Computed values

formula  system  functional  remark  mean strain-clamped static permittivity, electronic plus ionic  lowest principal clamped static permittivity ε^S  middle principal static relative permittivity at fixed strain  maximum principal value of the clamped static dielectric tensor (constant strain)
aluminum- and hydrogen-doped tetragonal HfO2 (space group P42/nmc) with Al on 6.25% of the cation sites and H on 3.12% of the anion sites  stress-free, one quasi-random Hf30Al2O62H2 cell  r2SCAN  the same calculation in r2SCAN+rVV10 missed its lab check; the tetragonal cell is distorted, and is tetragonal only on average; the cell is held, and may deform if free; functionals disagree widely  36.7  17.6  33.1  59.4